Computed values

At the r2SCAN+rVV10 level, the band of the symmetric Si-Cl stretch of Cl bonded to Si (mixed with the Ge-Si stretch of Si bonded to three Cl and Ge; skeletal bend at Si bonded to three Cl and Ge; one mode per cell) at the reacting site after the step SiCl2(g) + Cl* → SiCl3* (at a surface Ge atom next to Ge) on Si(001)-(2×1):Cl surface (slab model with a cell area of 2.4 nm²) (remark: the product may have lower forms) shows a vibrational frequency in the harmonic approximation of 510 cm⁻¹.
According to rev-vdW-DF2, the band of the Hf-Cl stretch of Cl bonded to two Hf (mixed with the skeletal bend at Hf bonded to Cl and six O; one mode per cell) at the reacting site after the step O-H* + HfCl4 → O-HfCl3* + HCl on hydroxylated monoclinic HfO2(001), with 7.6 bridging OH per nm² (1.1 nm² cell) (remark: such values missed their lab check in r2SCAN+rVV10; the product may have lower forms; less sure, as it couples to atoms that were held) has a vibrational frequency in the harmonic approximation of 314 cm⁻¹.
According to ωB97X-D3(BJ), gaseous ZrBr2⁺ (doublet, cation of: zirconium dibromide) has an ω_harm (mode 1 of 3, numbered by increasing wavenumber) of 66 cm⁻¹, an ω_harm (mode 2 of 3, numbered by increasing wavenumber) of 328 cm⁻¹ and an ω_harm (mode 3 of 3, numbered by increasing wavenumber) of 364 cm⁻¹.
At the r2SCAN+rVV10 level, the band of the As-H stretch of AsH bonded to three Ga (6 modes per cell) on (OH + H)/GaAs(110) at full coverage (one OH atop each surface Ga, one H atop each surface As) (slab model with a cell area of 1.4 nm²) shows a harmonic freq. (intensity-weighted avg.) of 2216 cm⁻¹, an anharmonic frequency (Morse estimate) of 2137 cm⁻¹ and a harmonic freq. (deuterated, H → D) of 1577 cm⁻¹.
According to r2SCAN, oxygen at an interstitial site complexed with oxygen at an interstitial site in germanium (at the measured lattice, charge 0, Cs symmetry, local vibrational mode: the 2nd highest of 4, shared by the defect's O and O) has a vibrational frequency in the harmonic approximation of 770 cm⁻¹, a harmonic mode frequency ω (64-site supercell, Brillouin zone sampled at one point) of 760 cm⁻¹ and a harmonic vibrational wavenumber after ¹⁶O → ¹⁸O substitution of both defect O atoms of 730 cm⁻¹.
At the PBEsol level, the band of the rock of CH3 bonded to C (the lower in wavenumber of 2 such; 2 modes per cell) at the reacting site after the step O-H* + Hf(MeCp)2Me(OMe) → O-Hf(MeCp)2(OMe)* + CH4 on α-cristobalite SiO₂(101) surface with 4.9 single silanol groups per nm² (slab model with a cell area of 1.6 nm²) (remark: such values missed their lab check in r2SCAN+rVV10; the product may have lower forms) shows a harmonic freq. (intensity-weighted avg.) of 951 cm⁻¹.
At the RPBE at r2SCAN's lattice level, hydrogen at an interstitial site complexed with an aluminum-on-hafnium substitution in ordered Hf₀.₅Zr₀.₅O₂ (space group Pc, #7) (polar orthorhombic phase, Hf and Zr in alternate (001) planes, charge 0, C1 symmetry, local vibrational mode: the 2nd highest of 2, a bend or wag of H across its bond to O) shows a vibrational frequency in the harmonic approximation of 1098 cm⁻¹.
According to r2SCAN, C on Si's site next to Hf on Si's site in β-Si3N4 (space group P63/m) (charge +1, C1 symmetry, local vibrational mode: the highest of 3, mainly a stretch of N-C) has a vibrational frequency in the harmonic approximation of 1362 cm⁻¹, a harmonic frequency with ¹³C substituted for ¹²C at the defect C atom of 1329 cm⁻¹ and a harmonic vibrational frequency with one ¹⁴N atom 1.35 Å from the defect's C replaced by ¹⁵N of 1350 cm⁻¹.
At the r2SCAN level, hydrogen at an interstitial site complexed with an indium-on-gallium substitution in beta-gallium oxide (charge +1, at a 6-fold site of Ga, C1 symmetry, local vibrational mode: the highest of 3, mainly a stretch of O-H) (remark: rough, as the stretch pulls hard on its neighbours) shows a vibrational frequency in the harmonic approximation of 3127 cm⁻¹, a harmonic mode frequency ω (80-site supercell, Brillouin zone sampled at one point) of 3114 cm⁻¹, a harmonic vibrational frequency of the deuterated defect (H → D) of 2280 cm⁻¹ and a harmonic wavenumber after ¹⁶O → ¹⁸O isotopic substitution of one oxygen atom 1.00 Å from the defect's hydrogen of 3117 cm⁻¹.
At the PBEsol at r2SCAN's lattice level, Si on Ga's site next to interstitial H in wurtzite GaN (space group P63mc) (charge 0, Cs symmetry, local vibrational mode: the 3rd highest of 11) shows a vibrational frequency in the harmonic approximation of 1283 cm⁻¹.
According to ωB97X-D3(BJ), gaseous AsOF⁺ (doublet, cation of: fluorooxoarsenic) has an ω_harm (mode 1 of 3, numbered by increasing wavenumber) of 251 cm⁻¹, an ω_harm (mode 2 of 3, numbered by increasing wavenumber) of 784 cm⁻¹ and an ω_harm (mode 3 of 3, numbered by increasing wavenumber) of 829 cm⁻¹.
At the PBEsol level, the band of the bend of SiH bonded to three C (2 modes per cell) at the reacting site before the step SiH2(g) + H* → SiH3* (at a surface Si atom at a step's edge; with very narrow terraces) on H-covered 4H-SiC(000-1) with bilayer steps (2.6 nm² cell) (remark: less sure, as it couples to atoms that were held) shows a harmonic freq. (intensity-weighted avg.) of 764 cm⁻¹.
According to ωB97X-D3(BJ), gaseous TaOI2⁻ (triplet, anion of: diiodooxotantalum) (remark: a ground state's spin is unsure) has an ω_harm (mode 1 of 6, numbered by increasing wavenumber) of 42 cm⁻¹, an ω_harm (mode 2 of 6, numbered by increasing wavenumber) of 71 cm⁻¹, an ω_harm (mode 3 of 6, numbered by increasing wavenumber) of 140 cm⁻¹, an ω_harm (mode 4 of 6, numbered by increasing wavenumber) of 162 cm⁻¹, an ω_harm (mode 5 of 6, numbered by increasing wavenumber) of 220 cm⁻¹ and an ω_harm (mode 6 of 6, numbered by increasing wavenumber) of 968 cm⁻¹.
According to RPBE at r2SCAN's lattice, hydrogen at an interstitial site complexed with a calcium-on-aluminum substitution in alpha-alumina (charge 0, C1 symmetry, local vibrational mode: the 2nd highest of 2, a bend or wag of H across its bond to O) has a vibrational frequency in the harmonic approximation of 1186 cm⁻¹.
According to ωB97X-D3(BJ), gaseous SOCl⁻ (triplet, anion of: chlorooxosulfur) (remark: a ground state's spin is unsure) has an ω_harm (mode 1 of 4, numbered by increasing wavenumber) of 78 cm⁻¹, an ω_harm (mode 2 of 4, numbered by increasing wavenumber) of 80 cm⁻¹, an ω_harm (mode 3 of 4, numbered by increasing wavenumber) of 140 cm⁻¹ and an ω_harm (mode 4 of 4, numbered by increasing wavenumber) of 1147 cm⁻¹.
According to ωB97X-D3(BJ), gaseous RhFCl2 (name: dichlorofluororhodium) has an ω_harm (mode 1 of 6, numbered by increasing wavenumber) of 123 cm⁻¹, an ω_harm (mode 2 of 6, numbered by increasing wavenumber) of 126 cm⁻¹, an ω_harm (mode 3 of 6, numbered by increasing wavenumber) of 167 cm⁻¹, an ω_harm (mode 4 of 6, numbered by increasing wavenumber) of 413 cm⁻¹, an ω_harm (mode 5 of 6, numbered by increasing wavenumber) of 420 cm⁻¹ and an ω_harm (mode 6 of 6, numbered by increasing wavenumber) of 663 cm⁻¹.
According to ωB97X-D3(BJ), gaseous CHBrI (name: bromoiodomethyl radical) has an ω_harm (mode 1 of 6, numbered by increasing wavenumber) of 157 cm⁻¹, an ω_harm (mode 2 of 6, numbered by increasing wavenumber) of 250 cm⁻¹, an ω_harm (mode 3 of 6, numbered by increasing wavenumber) of 583 cm⁻¹, an ω_harm (mode 4 of 6, numbered by increasing wavenumber) of 804 cm⁻¹, an ω_harm (mode 5 of 6, numbered by increasing wavenumber) of 1178 cm⁻¹ and an ω_harm (mode 6 of 6, numbered by increasing wavenumber) of 3259 cm⁻¹.
At the PBEsol level, the band of the rock of CH3 bonded to C (mixed with the C-C stretch of CH3 bonded to C; the 3rd highest in wavenumber of 3 such; 3 modes per cell) at the reacting site after the step AsH2C(CH3)3(g) → AsHC(CH3)3* + H* (at two bonded surface atoms (bare Al and bare As)) on clean AlAs(110) (slab model with a cell area of 1.4 nm²) (remark: the product may have lower forms) shows a harmonic freq. (intensity-weighted avg.) of 916 cm⁻¹.
At the RPBE at r2SCAN's lattice level, hydrogen at an interstitial site complexed with a boron-on-magnesium substitution in magnesium oxide (charge 0, C3v symmetry, local vibrational mode: the 2nd highest of 4, a bend or wag of H across its bond to B, 2-fold degenerate) shows a vibrational frequency in the harmonic approximation of 1180 cm⁻¹.
At the ωB97X-D3(BJ) level, gaseous OsOF (name: fluorooxoosmium) shows an ω_harm (mode 1 of 4, numbered by increasing wavenumber) of 80 cm⁻¹, an ω_harm (mode 2 of 4, numbered by increasing wavenumber) of 84 cm⁻¹, an ω_harm (mode 3 of 4, numbered by increasing wavenumber) of 694 cm⁻¹ and an ω_harm (mode 4 of 4, numbered by increasing wavenumber) of 1141 cm⁻¹.
According to r2SCAN, hydrogen at an interstitial site complexed with a gallium-on-indium substitution in cubic indium oxide (charge +1, C1 symmetry, local vibrational mode: the 2nd highest of 4, a bend or wag of H across its bond to O) has a vibrational frequency in the harmonic approximation of 1022 cm⁻¹, a harmonic vibrational frequency of the deuterated defect (H → D) of 747 cm⁻¹ and a harmonic wavenumber after ¹⁶O → ¹⁸O isotopic substitution of one oxygen atom 0.98 Å from the defect's hydrogen of 1020 cm⁻¹.
According to HSE06 at r2SCAN's lattice, a silicon-on-yttrium substitution in cubic yttrium oxide (space group Ia3̄, #206) (charge +1, C2 symmetry, local vibrational mode: the 3rd highest of 4) (remark: its lab check passed, but had no case like this) has a vibrational frequency in the harmonic approximation of 765 cm⁻¹.
At the ωB97X-D3(BJ) level, gaseous O2CH⁻ (singlet, anion of: the neutral radical of the formato ligand) shows an ω_harm (mode 1 of 6, numbered by increasing wavenumber) of 752 cm⁻¹, an ω_harm (mode 2 of 6, numbered by increasing wavenumber) of 1064 cm⁻¹, an ω_harm (mode 3 of 6, numbered by increasing wavenumber) of 1371 cm⁻¹, an ω_harm (mode 4 of 6, numbered by increasing wavenumber) of 1386 cm⁻¹, an ω_harm (mode 5 of 6, numbered by increasing wavenumber) of 1687 cm⁻¹ and an ω_harm (mode 6 of 6, numbered by increasing wavenumber) of 2642 cm⁻¹.
At the PBEsol at r2SCAN's lattice level, hydrogen at an interstitial site complexed with an aluminum vacancy in aluminum nitride (charge -2, Cs symmetry, local vibrational mode: the highest of 3, mainly a stretch of N-H) shows a vibrational frequency in the harmonic approximation of 3077 cm⁻¹.